Formula; Space group; Case; Method; Remark; Result
oxygen vacancy near the interface of silicon (001) with HfSiO4; -; 2.9 Å into the amorphous HfSiO4 from interface 2, the lower (001) face of Si against HfSiO4, at a site bonded to 3 Hf; HSE06; "one site in one model; includes a wider rearrangement of the stack; not converged with the cell's size; a lower structure may be missing; this method missed its lab check"; "thermodynamic charge-state transition energy (+2/0) from the top of the silicon valence band 0.47 eV; distance of the (+2/0) trap level below EC of Si 0.65 eV; ε(+2/0) − E_VBM, a-HfSiO4 3.74 eV; EC − Et (+2/0, a-HfSiO4) 2.16 eV"
wurtzite GaN; P63mc, #186; pair made of P incorporated on the N sublattice and Mn incorporated on the Ga sublattice, charge +1, spin 3/2, about Cs symmetry, nucleus: Ga with 4 N at 1.92 to 1.99 Å, 2.92 Å from the atom with the most spin; DD-PBE0 on HSE06 geometries; -; "⁶⁹Ga quadrupole coupling constant 18.0 MHz; Voronoi atomic spin population ρ 0.004 electrons"
N vacancy near the interface of SiO2 deposited on the polar faces of Al0.25Ga0.75N; -; 0.7 Å into the Al0.25Ga0.75N from interface 2, the N face, (000-1), of Al0.25Ga0.75N against SiO2, total charge +1, reaction: among the atoms of the N vacancy + H2, a step that breaks Al-H, Ga-H, Ga-H and Si-H and forms Al-H, Ga-H, Ga-H and Si-H; r2SCAN; "one path at one site in one model; not checked against measurements"; EFS − EIS 0.00 eV
Zr(NMe2)4 adsorbed on 4H-SiC(0001), with one H on each top Si atom; -; coverage 1.02 per nm², intact; ωB97M-V//r2SCAN+rVV10; not checked against measurements; E_ads (negative for stable adsorption) -0.78 eV
intermetallic CoAl; Pm-3m, #221; cleavage fracture on (211) planes, cut between atomic planes 1.15 Å apart, with Co and Al outermost on both sides; r2SCAN; alternating moments, which are left out, would lower it; "cohesive stress at a rigid separation of 1.4 Å 22.3 GPa; cohesive stress at a rigid separation of 1.9 Å 12.3 GPa; cohesive stress at a rigid separation of 2.6 Å 5.08 GPa; cohesive stress at a rigid separation of 3.6 Å 1.51 GPa"
rutile SnO2; P42/mnm, #136; pair made of N incorporated on the O sublattice and N incorporated on the O sublattice, charge 0, spin 1, about C2h symmetry, nucleus: Sn with 5 O at 2.04 to 2.08 Å and 1 N at 2.11 Å, 2.11 Å from the atom with the most spin, mean of 4 alike; r2SCAN on HSE06 geometries; the isotropic part lacks core polarization; "isotropic ¹¹⁹Sn hyperfine coupling constant A_iso 187 MHz; axial component b of the tin-119 hyperfine tensor (A∥ = A_iso + 2b) 5.32 MHz"
OH-terminated amorphous HfO2 (6.7 OH nm⁻²); -; "surface O atom (bonded to H and Hf, and to Al of the adsorbate; accepting an H bond from O; 2.0 Å below the adsorbate-free surface's top heavy atom) beside the adsorbed product of the step O-H* + AlMe2(OiPr) → O-AlMe(OiPr)* + CH4, coverage 0.84 per nm²"; r2SCAN+rVV10; "one small patch, and a learned potential made the glass; the product may have lower forms"; "O–H bond length 0.97 Å; O–Hf bond length 2.26 Å; O–Al bond length to the adsorbate 1.84 Å; H-bond distance as acceptor, measured to the H on the donor O 2.15 Å"
SiO2 on Si(001) (model 3); -; "Si atom (bonded to 1 H at 1.48 Å and 3 Si at 2.32 to 2.33 Å; bonded to the added H; 2.0 Å into the Si from the interface) at a Si vacancy with added 2 H (charge 0; 3.4 Å into the Si from the interface) in a stack"; PBEsol ΔSCF on HSE06 geometries; "atoms' shifts narrowly missed their lab check; one small model of the interface; the frozen core made Si's shifts 12% too large in test molecules"; "BE(Si 2p) − mean BE(Si 2p inside defect-free Si) -0.18 eV; initial-state Si 2p CLS vs. the mean line of the defect-free Si interior -0.46 eV; Si 2p XPS shift, screening part (ref. average peak position inside defect-free silicon) 0.28 eV"
Si-I; -; pair made of an interstitial Cl atom and an As substitutional, net spin 1 μB at charge +1 and 0 μB at charge 0, in a metastable form at charge +1; HSE06; "it has rearranged away from the named sites; one charge is never the lowest (negative U); such energies were too low in their lab check"; "classical (Franck-Condon) emission energy for radiative electron capture at charge +1 0.66 eV; vertical photoionization energy for hole emission from charge state +1 0.48 eV"
the aqueous cleavage of the Si-O bond of Si(OH)2-O in the ring Si(OH)2O(SiH2O)2 (a cluster model of strained SiO2) by F⁻ with NH4⁺; -; 3 further explicit waters, etchant at 1 mol/L, its parts already together, associative path; PBE0-D3(BJ)/SMD//B3LYP-D4; this method missed its lab check; "Gibbs free energy of the reactant complex relative to the separated reactants at 25 °C 9.5 kJ/mol; ΔG_TS1 relative to the sum of the isolated reactants (Si–F bond making, T = 25 °C) 39.8 kJ/mol; ΔG(INT) vs. separated reactants (adduct, 25 °C) 21.1 kJ/mol; Gibbs free energy of TS2 (Si–O bond cleavage) relative to the separated reactants at 25 °C 45.9 kJ/mol; Gibbs free energy of the product complex relative to the separated reactants at 25 °C 5.4 kJ/mol"
hydroxylated α-Al2O3(0001), with 15.3 bridging OH per nm²; -; "band of the C-H stretch of CH2 bonded to two C (the higher in wavenumber of 2 such; one mode per cell) at the reacting site after the step Ru(chd)(CO)3 → Ru(chd)(CO)2* + CO (chd = 1,3-cyclohexadiene), 1.4 nm² cell"; r2SCAN+rVV10; the product may have lower forms; "avg. bond length (stretching bonds) 1.094 Å; longitudinal Cartesian force constant between the bonded atoms 29.4 eV/Å²"
reaction Ni(iPr-amd)2* + H* → Ni(iPr-amd)* + HiPr-amd* on Al-terminated Ni2Al3(10-11); -; HiPr-amd: N,N'-diisopropylacetamidine, iPr-amd: N,N'-diisopropylacetamidinate; rev-vdW-DF2; "this method missed its lab check; the barrier may be far too high, as the path may not begin at the reactant's lowest pose"; ETS − EIS, with the reactants adsorbed separately as the initial state 1.76 eV
NaTaO3 with the perovskite structure; -; (111) film at +2% biaxial strain, space group P21/c, pseudocubic axes a ≤ b ≤ c, single domain at 0 K and fixed strain; LDA; "the same calculation in r2SCAN+rVV10 missed its lab check; the soft mode is very sensitive to the pseudopotentials"; "large-signal out-of-plane permittivity over ±1 MV/cm 125; change in out-of-plane polarization from 0 to 1 MV/cm 10.97 μC cm⁻²; energy density ∫E dP on charging to 1 MV/cm along the surface normal 5.12 J/cm³"
wurtzite AlN; -; pair made of a N self-interstitial and Sc incorporated on the Al sublattice, charge -1, Cs symmetry, local vibrational mode: the highest of 2; r2SCAN; -; "harmonic frequency ω 1136 cm^-1; harmonic wavenumber after ¹⁴N → ¹⁵N isotopic substitution at the defect N atom 1119 cm^-1; vibrational frequency in the harmonic approximation with an N at 1.48 Å from the defect's N labeled as ¹⁵N rather than ¹⁴N 1119 cm^-1"
layered hexagonal (held flat) AlN with Mg on 12.5% of the cation sites and Zr on 12.5% of the cation sites, with the dopants confined to every second basal plane; -; stress-free, Al36Mg6Zr6N48 cell; r2SCAN+rVV10; not checked against measurements; "lattice constant a 3.388 Å; cell parameter c 4.273 Å"
molybdenum silicide (Mo3Si); Pm-3n, #223; Ta incorporated on the Si sublattice; r2SCAN; not checked against measurements; solution energy of Ta relative to bulk Ta and bulk Si 2.00 eV
reaction of HF with Zr(OH)3–OZr(OH)3 (model compound for ZrO2) that cleaves the Zr–O linkage in aqueous solution; -; 2 further explicit waters, etchant at 1 mol/L, a path on which the metal first binds the new group; ωB97M-V/C-PCM//B3LYP-D4; "this method missed its lab check; includes the metal's uptake of water; the metal may hold too few waters; forms with a further bridge, which can be much lower, were left out"; "Gibbs free energy of the reactant complex relative to the separated reactants at 25 °C -62.9 kJ/mol; ΔG_TS1 relative to the sum of the isolated reactants (Zr–F bond making, T = 25 °C) -47.7 kJ/mol; ΔG of the first intermediate (bond unbroken, new non-aqua ligand on the metal) vs. separated reactants at 25 °C -132.5 kJ/mol; G(TS2) − G(separated reactants) for H transfer at 25 °C -75.8 kJ/mol; free energy of intermediate 2, with the bond unbroken and a new non-aqua ligand on the metal centre, relative to the isolated reactants at 25 °C -142.5 kJ/mol; ΔG‡ for Zr-O bond cleavage via TS3 measured from the separated reactants at 25 °C -68.8 kJ/mol"
SiH(GeH3)(OH)-GeH3 + H2SO5 reaction in water (Si–Ge bond oxidation, cluster model of SiGe); -; 3 further explicit waters, etchant at 1 mol/L, its parts already together, multistep oxidation; ωB97M-V/SMD//B3LYP-D4; "this method missed its lab check; probably too high, as this functional overestimates saddles with a long O-O bond; ωB97M-V's barriers for Ge and SiGe are far above those from measured etch rates"; "largest free energy barrier at 25 °C measured from the reactants or any preceding minimum 93.2 kJ/mol; log10 of the pseudo-first-order Eyring rate constant per bond in s⁻¹ at 25 °C and 1 mol/L preassociated etchant -3.5"
reaction of HF with Si(GeH3)(SiH3)(OH)–GeH3 (model compound for SiGe) that cleaves the Si–Ge linkage in aqueous solution; -; 3 further explicit waters, etchant at 1 mol/L, associative path; PBE0-D3(BJ)/SMD//B3LYP-D4; this method missed its lab check; "Gibbs free energy of the reactant complex relative to the separated reactants at 25 °C 14.2 kJ/mol; free-energy difference at 25 °C (first intermediate, an adduct, minus separated reactants) 58.1 kJ/mol; Gibbs free energy of TS2 (Si–Ge bond cleavage) relative to the separated reactants at 25 °C 77.7 kJ/mol; relative free energy of the bond-cleaved second intermediate bearing a new group on its center (25 °C, sum of isolated reactants set to zero) 60.3 kJ/mol; ΔG(separated reactants → TS3) at 25 °C with 2 H transfers in TS3 60.4 kJ/mol; Gibbs free energy of the product complex relative to the separated reactants at 25 °C -51.4 kJ/mol"
clean monoclinic WO3(001); -; ordered monolayer of the thiol C11H25NS (R-SH → RS* + H*, R = 11-aminoundecyl, H* on a surface anion), 3.69 molecules per nm², 2 per cell; r2SCAN+rVV10 on rev-vdW-DF2 geometries; "this kind of calculation missed its lab check; such changes were mostly too negative; protons moved, so the layer isn't quite the equation's product"; ΔΦ (vacuum level shift, no band bending) -2.47 eV
diamond(100)-2×1, clean, symmetric-dimer model; -; "O atom (bonded to C, and to C of the surface; accepting an H bond from O) of intact adsorbed acetylacetone (enol), coverage 0.99 per nm²"; r2SCAN ΔSCF on r2SCAN+rVV10 geometries; "not checked against measurements; at best metastable, as a reacted form is lower"; "O 1s binding energy minus that of O bonded to C in gaseous acetylacetone 0.77 eV; initial-state part of the O 1s shift (relative to O bonded to C in gaseous Hacac) 2.23 eV; O 1s CLS, final-state (screening) term, relative to O bonded to C in gaseous Hacac -1.46 eV"
YAG (Al5Y3O12); -; interstitial Li atom, with the pure elements as reservoirs; HSE06; "a lower state may be missing; not checked against measurements"; "formation energy ΔEf with the Fermi level at the center of the bandgap 0.01 eV; preferred defect charge q with the electron chemical potential at mid-gap 1 e; E_form at the VBM (q = +1) -3.13 eV; E_form at the VBM (q = 0) 2.90 eV"
reaction MoH2Cp2* + H* → MoHCp2* + H2* on Mo(110) precovered with 4.6 H per nm²; -; 1.75 nm² cell; rev-vdW-DF2; "this method missed its lab check on clean surfaces' barriers; the clean surface was searched harder than the layer; only an estimate, as no saddle converged; the clean surface's cell may differ in width; the clean surface's value is doubtful"; change in apparent activation energy relative to the clean surface, both measured from the gas phase -0.55 eV
2H-MoS2; -; pair made of Ti incorporated on the Mo sublattice and N incorporated on the S sublattice, 2H polytype, at the measured lattice, charge -1, Cs symmetry, atom: the defect's N, with 1 Ti and 2 Mo as neighbours; r2SCAN; -; "largest wavenumber from the one-atom partial Hessian (rest of the lattice frozen) 594 cm^-1; Einstein wavenumber along the intermediate principal axis (all other atoms fixed) 533 cm^-1; ν̃_E (softest axis, all other atoms fixed) 504 cm^-1"
MoSSe/MoSSe bilayer whose lower layer has its S side up and upper layer its S side down (Se-Mo-S then S-Mo-Se from the bottom), stacked midway between AbA BcB and AbA CaC; -; at +2% biaxial strain, sites lettered from the bottom, anions in capitals; optB86b-vdW; "not checked against measurements; sensitive to the choice of valence shells"; "E − E(AbA BcB) 18.04 meV per unit cell; distance from the top atomic plane of the lower layer to the bottom atomic plane of the upper layer 3.081 Å"
bixbyite In2O3; Ia-3, #206; Co incorporated on the In sublattice, charge -1, spin 3/2, on the In site with 6 O at a mean 2.19 Å, about C2 symmetry, nucleus: In with 6 O at 2.15 to 2.24 Å, 3.32 Å from the atom with the most spin, mean of 2 alike; PBEsol on HSE06 geometries; -; Voronoi atomic spin population ρ 0.001 electrons
gas-phase protolysis WH2Cp2 + CH3CH2OH → WH2(CH3CH2O)Cp + CpH; -; -; transition-state theory with Eckart tunneling on PBE0-D3(BJ)//ωB97X-D3(BJ); "the same calculation in ωB97M-V missed its lab check on rates; part of the path wasn't followed, so the barrier may be higher"; "log₁₀ of the second-order rate constant (cm³ molecule⁻¹ s⁻¹) in the infinite-pressure limit at 100 °C -34.3; log₁₀ of the second-order rate constant (cm³ molecule⁻¹ s⁻¹) in the infinite-pressure limit at 200 °C -30.3; log₁₀ of the second-order rate constant (cm³ molecule⁻¹ s⁻¹) in the infinite-pressure limit at 300 °C -27.6; log₁₀ of the second-order rate constant (cm³ molecule⁻¹ s⁻¹) in the infinite-pressure limit at 400 °C -25.8"
interstitial O in amorphous Ga-Zn-O with an Ga/Zn atomic ratio of 2/1; -; mean over sites; HISS + transition-state theory with r2SCAN prefactors; "a learned potential made the glass; not checked against measurements; a lower hop is often missed"; "log10 of the excess O²⁻ hopping rate in s⁻¹ over the lowest barrier, charge state -2, at 100 °C -0.8; log10 of the excess O²⁻ hopping rate in s⁻¹ over the lowest barrier, charge state -2, at 250 °C 3.3; log10 of the excess O²⁻ hopping rate in s⁻¹ over the lowest barrier, charge state -2, at 400 °C 5.5"
anatase TiO2 supercell of 16 formula units with 1 Pb and 2 Ta substituting for Ti; -; lowest arrangement found, stress-free; PBEsol; "the same calculation in r2SCAN+rVV10 missed its lab check; the rutile cell can't hold a distortion that may lower it; these methods wrongly put other TiO2 phases below rutile"; relative phase energy E − E(rutile) -63.1 meV per formula unit
amorphous mixed oxide of indium, gallium and zinc in the atomic proportions 4:1:1; -; O atom (bonded to 3 In at 2.03 to 2.11 Å), defect-free, quenched sample 7; r2SCAN with semicore states; "such values missed their lab check; a learned potential made the glass"; nuclear quadrupole coupling constant C_Q of ¹⁷O 4.69 MHz
gas-phase ligand exchange PtH2(CH3)Cp + AlH3 → PtH3Cp + AlH2(CH3); -; -; r2SCAN-D4//ωB97X-D3(BJ); "not checked against measurements; one step's saddle wasn't found in DFT"; relative enthalpy ΔH of the singlet TS in step 1 of 2 at 298 K (separated reactants as zero) 15.3 kJ/mol
bare GaAs(110); -; reaction H2O → OH* + H* (dissociative adsorption), 1.35 nm² cell; RPBE//r2SCAN+rVV10; not checked against measurements; "adsorption energy before reaction (negative if bound) -0.42 eV; reaction energy from separated reactants to product 0.47 eV; reaction energy relative to the separated reactants, product at the best site found 0.00 eV"